Calculated properties

- W₃Ta₂ in P4/mmm, #123: EAM (force field) lowest optical phonon at the zone centre (negative if imaginary) 52.94 cm⁻¹
- Pd₃SeSTe₄ in Cm, #8, Bi_Te defect (site 1 of 4), 1 in 12: LAK density of states within about 0.4 eV of the Fermi level 0.422 states/eV per atom